crystal; space group; system; functional; remark; result
TiN; Fm-3m; (100) cleavage through a layer of substitutional P on N sites, 2.79 P/nm² (1 per 4 in-plane primitive cells), charge-neutral cell, cleaved between planes 2.12 Å apart, Ti and N in the outermost layer of both faces; r²SCAN; -; cleavage stress σ at an opening of 2.2 Å (unrelaxed) 2.40 GPa
PdCu; Pm-3m; cleavage fracture on (111) planes, cleavage between adjacent Cu and Pd planes spaced 0.86 Å apart; r²SCAN; -; "cleavage stress σ at an opening of 1.4 Å (unrelaxed) 15.5 GPa; cleavage stress σ at an opening of 1.9 Å (unrelaxed) 9.54 GPa; cleavage stress σ at an opening of 2.6 Å (unrelaxed) 4.15 GPa; cleavage stress σ at an opening of 3.6 Å (unrelaxed) 0.98 GPa"
Ge; Fd-3m; cleavage on the (111) plane, cut between atomic planes 2.46 Å apart; r²SCAN; -; "cleavage stress σ at an opening of 0.15 Å (unrelaxed) 8.12 GPa; cleavage stress σ at an opening of 0.3 Å (unrelaxed) 14.3 GPa; cleavage stress σ at an opening of 0.45 Å (unrelaxed) 16.5 GPa; cleavage stress σ at an opening of 0.6 Å (unrelaxed) 16.9 GPa; cleavage stress σ at an opening of 0.8 Å (unrelaxed) 16.5 GPa; cleavage stress σ at an opening of 1.05 Å (unrelaxed) 14.4 GPa"
Mo; Im-3m; (100) cleavage through a layer of substitutional Sn on Mo sites, Sn coverage 2.52 atoms nm⁻² or 1 per 4 primitive 1×1 cells, no net cell charge, cleavage through a 1.58 Å interlayer gap; r²SCAN; r2SCAN probably overstates the clean faces' magnetism; "cleavage stress σ at an opening of 0.25 Å (unrelaxed) 27.3 GPa; cleavage stress σ at an opening of 0.45 Å (unrelaxed) 35.4 GPa; cleavage stress σ at an opening of 0.65 Å (unrelaxed) 37.2 GPa; cleavage stress σ at an opening of 0.9 Å (unrelaxed) 34.4 GPa; cleavage stress σ at an opening of 1.4 Å (unrelaxed) 24.1 GPa; cleavage stress σ at an opening of 2.2 Å (unrelaxed) 10.7 GPa"
Ru; P63/mmc; (0001) cleavage through a layer of substitutional Cu on Ru sites, copper sheet concentration 15.79/nm², equivalent to 1 in each primitive planar cell, neutral supercell, split at an interlayer distance of 2.13 Å; r²SCAN; -; cleavage stress σ at an opening of 2.2 Å (unrelaxed) 5.24 GPa
NbLiO3; R3c; cleavage fracture on (10-11) planes, LiNbO3 prototype, corrugated fracture plane with 0.60 Å of interlocking, O termination on both faces; r²SCAN; this cut was chosen for its relaxed work, and a flat one may break fewer bonds; "cleavage stress σ at an opening of 0.15 Å (unrelaxed) 12.9 GPa; cleavage stress σ at an opening of 0.3 Å (unrelaxed) 21.1 GPa; cleavage stress σ at an opening of 0.45 Å (unrelaxed) 25.3 GPa; cleavage stress σ at an opening of 0.6 Å (unrelaxed) 27.1 GPa; cleavage stress σ at an opening of 0.66 Å (unrelaxed) 27.2 GPa; cleavage stress σ at an opening of 0.8 Å (unrelaxed) 26.6 GPa"
Co; P63/mmc; cleavage through a sheet of Cr on Co sites in the (0001) plane, 4.78 Cr per nm² or 1 per 4 primitive cells of the plane, neutral cell, cut between atomic planes 1.98 Å apart; GGA-PBEsol; -; "cleavage stress σ at an opening of 0.25 Å (unrelaxed) 29.2 GPa; cleavage stress σ at an opening of 0.45 Å (unrelaxed) 36.0 GPa; cleavage stress σ at an opening of 0.55 Å (unrelaxed) 36.5 GPa; cleavage stress σ at an opening of 0.65 Å (unrelaxed) 36.0 GPa; cleavage stress σ at an opening of 0.9 Å (unrelaxed) 31.4 GPa; cleavage stress σ at an opening of 1.4 Å (unrelaxed) 19.6 GPa"
AlNi; Pm-3m; (110) cleavage through a layer of substitutional Al on Ni sites, 1 Al per 4 primitive cells of the plane (2.16 nm⁻²), neutral simulation cell, cut across the 2.02 Å gap between planes, mixed Ni/Al outer layer on both faces; r²SCAN; -; "cleavage stress σ at an opening of 0.25 Å (unrelaxed) 20.8 GPa; cleavage stress σ at an opening of 0.45 Å (unrelaxed) 26.1 GPa; cleavage stress σ at an opening of 0.52 Å (unrelaxed) 26.5 GPa; cleavage stress σ at an opening of 0.65 Å (unrelaxed) 25.7 GPa; cleavage stress σ at an opening of 0.9 Å (unrelaxed) 22.0 GPa; cleavage stress σ at an opening of 1.4 Å (unrelaxed) 11.6 GPa"
PtSi; Pnma; cleavage fracture on (011) planes, MnP structure, setting with c > a > b, interlayer spacing 1.03 Å at the cut, Si termination on both surfaces; r²SCAN; in r2SCAN the structure is unstable, or nearly so, even before it's strained; "cleavage stress σ at an opening of 1.4 Å (unrelaxed) 8.06 GPa; cleavage stress σ at an opening of 1.9 Å (unrelaxed) 4.03 GPa; cleavage stress σ at an opening of 2.6 Å (unrelaxed) 1.68 GPa; cleavage stress σ at an opening of 3.6 Å (unrelaxed) 0.33 GPa"
TiB2; P6/mmm; cleavage fracture on (11-20) planes, AlB2-type, cleaved between atomic planes spaced 1.51 Å apart, both surfaces Ti/B-terminated; r²SCAN; -; "cleavage stress σ at an opening of 0.15 Å (unrelaxed) 37.9 GPa; cleavage stress σ at an opening of 0.3 Å (unrelaxed) 58.4 GPa; cleavage stress σ at an opening of 0.45 Å (unrelaxed) 67.2 GPa; cleavage stress σ at an opening of 0.55 Å (unrelaxed) 68.6 GPa; cleavage stress σ at an opening of 0.6 Å (unrelaxed) 68.3 GPa; cleavage stress σ at an opening of 0.8 Å (unrelaxed) 62.9 GPa"
LiF; Fm-3m; cleavage fracture on (211) planes, both surfaces Li–F terminated, initial interplanar distance 0.81 Å at the cleavage plane; r²SCAN; -; "cleavage stress σ at an opening of 1.05 Å (unrelaxed) 19.2 GPa; cleavage stress σ at an opening of 1.4 Å (unrelaxed) 15.3 GPa; cleavage stress σ at an opening of 1.9 Å (unrelaxed) 10.4 GPa; cleavage stress σ at an opening of 2.6 Å (unrelaxed) 5.14 GPa; cleavage stress σ at an opening of 3.6 Å (unrelaxed) 1.98 GPa"